Calculated properties

Compound & System & Functional & Remark & Result \\
\hline
Si(100)-(2×1):H with one H per dimer atom & reaction Si-H* + PH3 → Si-PH2* + H2, 1.18 nm² cell & HSE06-D3(BJ)//r2SCAN+rVV10 & r2SCAN+rVV10 missed its lab check on barriers & activation barrier (from the adsorbed state) 2.16 eV; transition-state energy (relative to the separated reactants) 1.85 eV \\
methylated amorphous SiO2 (a model of SiOCH), with 2.8 Si-CH3 and 1.4 OH per nm² & reaction iPrOH → OiPr* + H* (by O-H scission, opening one of the surface's Si-O bonds; iPrOH = isopropanol), 1.45 nm² cell & ωB97M-V//r2SCAN+rVV10 & r2SCAN+rVV10 missed its lab check on barriers; one patch of a glass that a learned potential made; the slab may have a lower form & activation barrier (from the adsorbed state) 1.54 eV; transition-state energy (relative to the separated reactants) 0.68 eV \\
amorphous Si3N4 with 4.3 NH2 and 4.3 NH per nm², carrying the product of Ru(tmm)(CO)3 → Ru(tmm)(CO)2* + CO & reaction Ru(tmm)(CO)2* + H2 → Ru(tmm)(CO)(H2)* + CO, 1.16 nm² cell & r2SCAN+rVV10 & not checked against measurements; a lower path may exist; its edge-sharing tetrahedra may be unusually reactive; one patch of a glass that a learned potential made; the slab has a lower form & activation barrier (from the adsorbed state) 1.97 eV; transition-state energy (relative to the separated reactants) 1.87 eV \\
amorphous Al$_2$O$_3$ with 7.2×10¹⁴ OH/cm² & reaction CHO2* + H* → HCOOH at a full inhibitor layer of HCOOH (bound by HCOOH + OH* → CHO2* + H2O; 4.5 per nm²), 1.11 nm² cell & ωB97M-V//r2SCAN+rVV10 & r2SCAN+rVV10 missed its lab check on layers' densities and losses; one patch of a glass that a learned potential made; other bonds change too; the slab has a lower form & activation barrier 1.17 eV; reaction energy (to the adsorbed products) 0.97 eV; reaction energy (to the separated products) 1.50 eV; desorption energy of the gaseous product 0.53 eV \\
amorphous HfO$_2$ with 6.7×10¹⁴ OH/cm² & reaction O-H* + TiCl4 → O-TiCl3* + HCl, 1.19 nm² cell & optB88-vdW//r2SCAN+rVV10 & r2SCAN+rVV10 missed its lab check on barriers; includes a surface proton's move; one patch of a glass that a learned potential made; the adsorbed molecule has a nearly broken bond & activation barrier (from the adsorbed state) 0.78 eV \\
clean W(110) surface & reaction MoCl5 → MoCl4* + Cl* at a full inhibitor layer of trimethoxy(propyl)silane (bound by Si(nPr)(OMe)3 → SiC5H13O2* + CH2O* + ½ H2; 2.0 per nm²), less one molecule per cell,, 1.48 nm² cell & rev-vdW-DF2//r2SCAN+rVV10 & not checked against measurements; from a constrained structure, not a true saddle; its electronic state is in doubt; other bonds change too; the reference layer relaxed to a lower form & activation barrier (from the adsorbed state) 0.51 eV \\
a-InGaZnO$_4$ surface, OH coverage 6.9 nm⁻² & reaction O-H* + O-BCl2* → (O)2BCl* + HCl (later ligand exchange; following O-H* + BCl3 → O-BCl2* + HCl; the grafted B is bonded to one O and one OH of the surface), 1.16 nm² cell & HSE06-D3(BJ)//r2SCAN+rVV10 & r2SCAN+rVV10 missed its lab check on barriers; a higher saddle may lie on the way; no saddle was found; one patch of a glass that a learned potential made & activation barrier (from the start of the path) 1.53 eV \\
otherwise H-terminated 4H-SiC(0001) with bilayer steps & reaction SiH3Cl(g) → SiH3* + Cl* (dissociative adsorption; SiH3 goes to the C atom and Cl to the Si atom) at an atom of a step's edge and a top atom bonded to it (bare C and bare Si), 2.62 nm² cell & r2SCAN+rVV10 & this method missed its lab check on barriers; no saddle was found; the barrier from the intact adsorbed state is unknown & activation barrier (from the start of the path) 0.00 eV \\
H-covered Si(001)-2×1, with its top layer of Ge & reaction H* + H* → H2(g) (recombinative desorption) with one atom from each of two neighbouring top atoms that aren't dimerised (GeH-H and GeH-H), 2.36 nm² cell & HSE06-D3(BJ)//r2SCAN+rVV10 & r2SCAN+rVV10 missed its lab check on barriers; a lower path may exist & activation barrier 2.19 eV; reverse barrier (from the adsorbed products) 2.27 eV \\
AlN(10-10), with one NH2 on each top Al and one H on each top N & reaction N-AlMe2* + NH3 + NH3 → N-AlMe(NH2)* + CH4 + NH3 (co-reactant's ligand exchange; following N-H* + AlMe3 → N-AlMe2* + CH4; the grafted Al is bonded to one N and one NH2 of the surface), 0.93 nm² cell & HSE06-D3(BJ)//r2SCAN+rVV10 & r2SCAN+rVV10 missed its lab check on barriers; a higher saddle may lie on the way & activation barrier (from the adsorbed state) 2.16 eV; transition-state energy (relative to the separated reactants) 1.36 eV; reverse barrier (from the adsorbed products) 2.62 eV \\